First-principles data

Rh5Cu intermetallic (space group C2/m), (010) facet, 3.8-Å-thick slab by PBEsol → density of states within about 0.2 eV of the Fermi level 2.079 states/eV per atom
yttrium scandium zirconium antimonide YSc2ZrSb2 (space group I4mm), (100) facet, 4.2-Å-thick slab by r2SCAN+SOC → density of states within about 0.2 eV of the Fermi level 1.659 states/eV per atom
CaRuNiGa2 intermetallic (space group I-4m2), (100) facet, 8.3-Å-thick slab by vdW-DF3-opt1 → density of states within about 0.2 eV of the Fermi level 0.562 states/eV per atom
NbMo6 intermetallic (space group R-3), (10-10) facet, 6.8-Å-thick slab by HSE06 → density of states within about 0.2 eV of the Fermi level 0.782 states/eV per atom
Ti3In intermetallic (space group Fm-3m), (110) facet, 4.6-Å-thick slab by PBEsol (remark: doubtful: the cells may differ in a second way, such as a distortion that only some of them made, so their differences needn't come from the stated change) → density of states within about 0.2 eV of the Fermi level 1.567 states/eV per atom, largest spin moment on one atom 0.000 μB
titanium palladium phosphide TiPdP, (001) slab, thickness t ≈ 11 Å (ordered-cell indices) by PBEsol → density of states within about 0.2 eV of the Fermi level 0.923 states/eV per atom
Hf4ZrCo5 (space group P4/mmm), (110) surface, 8.8 Å film by PBEsol (remark: doubtful) → density of states within about 0.2 eV of the Fermi level 0.736 states/eV per atom, largest spin moment on one atom 0.000 μB
hcp Al (space group P63/mmc), (10-11) surface, 10.9 Å film by HSEsol → density of states within about 0.2 eV of the Fermi level 0.419 states/eV per atom
calcium copper indium silicide Ca3CuIn3Si2 (space group P-62m) by LDA → density of states within about 0.2 eV of the Fermi level 0.257 states/eV per atom
Zr5TiZn6 intermetallic (space group Cmmm), (010) facet, 20.7-Å-thick slab by HSE06 → density of states within about 0.2 eV of the Fermi level 0.329 states/eV per atom
zirconium nickel phosphide Zr2NiP2 (space group P63/mmc), (11-20) facet, 7.5-Å-thick slab by r²SCAN → density of states within about 0.2 eV of the Fermi level 0.604 states/eV per atom
ZrNb2CN2 (space group P-3m1) by r²SCAN → density of states within about 0.2 eV of the Fermi level 0.386 states/eV per atom
MgIr4 intermetallic, (110) slab, approx. thickness: 13 Å, orientation: {210} (parent cubic basis), substitution: Ru for outermost Ir by optB88-vdW → density of states within about 0.2 eV of the Fermi level 1.061 states/eV per atom
TaRhSi (space group Pnma), (001) surface, 10.9 Å film by HSE06 → density of states within about 0.2 eV of the Fermi level 0.338 states/eV per atom
W4Mo5 (space group I4/mmm), (110) surface, 20.0 Å film by vdW-DF-C09 (remark: doubtful) → density of states within about 0.2 eV of the Fermi level 0.629 states/eV per atom
MgY2Ag intermetallic (space group P4/mmm), (110) facet, 7.8-Å-thick slab by r²SCAN → density of states within about 0.2 eV of the Fermi level 1.184 states/eV per atom
Hf5VRu4 (space group P4/mmm), (101) surface, 12.6 Å film by PBEsol (remark: not the ground state; doubtful) → density of states within about 0.2 eV of the Fermi level 0.638 states/eV per atom
Sc2Cu2Sn intermetallic (space group Cmmm), (110) facet, 7.9-Å-thick slab by r2SCAN+SOC → density of states within about 0.2 eV of the Fermi level 0.737 states/eV per atom
MnIr3 intermetallic (space group P-6m2), (11-20) facet, 6.7-Å-thick slab by PBEsol (remark: doubtful) → density of states within about 0.2 eV of the Fermi level 1.342 states/eV per atom, spin polarisation near the Fermi level 17.32 %, largest spin moment on one atom 3.413 μB
bct Sn (space group I4/mmm), (101) surface, 15.4 Å film by PBEsol → density of states within about 0.2 eV of the Fermi level 0.594 states/eV per atom
SrRh2Sn2 intermetallic (space group I4/mmm), (101) facet, 4.1-Å-thick slab by r2SCAN+SOC (remark: doubtful) → density of states within about 0.2 eV of the Fermi level 0.725 states/eV per atom
LaPdAuSn2 intermetallic (space group P4/nmm), (100) facet, 6.9-Å-thick slab by HSE06 → density of states within about 0.2 eV of the Fermi level 0.556 states/eV per atom
vanadium, (111) slab, around 8 angstroms thick, outermost vanadium swapped out for titanium by rVV10+SOC → density of states within about 0.2 eV of the Fermi level 1.553 states/eV per atom, largest spin moment on one atom 0.431 μB, largest orbital moment on one atom, in size 0.008 μB
Y2Ni2Ga intermetallic (space group Immm) by mBEEF → density of states within about 0.2 eV of the Fermi level 0.638 states/eV per atom